First-principles data

- Ac$_{3}$LaRb$_{4}$S$_{8}$ (R-3m): r2SCAN+rVV10 formation enthalpy -2.18 eV per atom